Computed values

[HSE06+D3] Sb4ScBi3Se6Te6 (Pm): energy of mixing from Sb2Sc2Se3Te3 and Sb2Bi2Se3Te3 in the R3m structure = 5.382 meV/atom
[MS0] Bi1 Sb4 Sc3 Se6 Te6 (Pm, #6) (remark: doubtful: it includes the strain energy of another functional's geometry): energy of mixing from Sb2Sc2Se3Te3 and Sb2Bi2Se3Te3 in the R3m structure = 12.66 meV/atom